In1 Sb1 Te2 (P21/m), free-standing 2D crystal, 1 layer by rVV10 → E_vac − EF 4.16 eV
Cr1 Rh2 (P63/mmc), (0001)-oriented surface, 6.4 Å film by DFT-PBEsol (remark: doubtful) → E_vac − EF 4.79 eV
Ag1 La1 Zn2 (Pnma), (001)-oriented surface, 15.3 Å film by r2SCAN+SOC → E_vac − EF 2.81 eV
O4 Pt1 Sn1 (Cmmm), (100)-oriented surface, 13.1 Å film by BEEF-vdW → E_vac − EF 7.32 eV
Ru5 Y1 Zr4 (P4/mmm), (110)-oriented surface, 6.9 Å film by DFT (r2SCAN) → E_vac − EF 4.24 eV
Hf1 Ni1 Pt1 Zn1 (I-4m2), (100)-oriented surface, 5.9 Å film by DFT (r2SCAN) → E_vac − EF 4.22 eV
Bi1 K1 Sr1, (10-10)-oriented slab, about 10 Å thick, with As for the outermost Bi by DFT (r2SCAN) → E_vac − EF 3.21 eV
U2Co3Si (P63/mmc), (10-10) surface, 8.7 Å film by PBEsol+SOC → E_vac − EF 3.56 eV
Fr2 Ni3 Te4 (Fmmm), (110)-oriented surface, 8.6 Å film by DFT-PBEsol → E_vac − EF 3.48 eV
YSc4Pd5 (P4/mmm), (110) surface, 7.0 Å film by hybrid DFT (HSE06) → E_vac − EF 3.53 eV
Y4AuCu2Zn (R-3m), (10-10) surface, 4.3 Å film by r2SCAN+SOC → E_vac − EF 3.07 eV
Ba1 Bi3 (Pm-3m), (311)-oriented surface, 6.1 Å film by r2SCAN+SOC → E_vac − EF 3.31 eV
Cu1 Ni1 Si1 Sr1 (P-6m2), (11-20)-oriented surface, 6.1 Å film by DFT-PBEsol → E_vac − EF 3.42 eV
As1 La4 Te3 (R-3m), (10-10)-oriented surface, 5.1 Å film by DFT (r2SCAN) → E_vac − EF 2.94 eV
Ag1 Y3 Zn2 (P4/mmm), (101)-oriented surface, 10.1 Å film by r2SCAN+D3(BJ)-ATM → E_vac − EF 3.36 eV
Sc2SiSe (R-3m), (10-10) surface, 10.9 Å film by DFT (r2SCAN) → E_vac − EF 3.73 eV